Simulation summary

With PBEsol on r2SCAN+rVV10 geometries, we obtain for a suspended 6-cation-layer-thick TiO2 membrane cut parallel to the (001) plane of anatase (I41/amd) (2×2 in-plane cell, 2 excess O bonded as peroxide on each of the two surfaces per 57 Å²) (remark: not checked against measurements; these methods wrongly put other TiO2 phases below rutile) an excess energy over bulk rutile (space group P42/mnm) and isolated O2 at 0 K of 242.6 meV per cation and an energy of the bulk counterpart above bulk rutile (P42/mnm) of -63.4 meV per cation.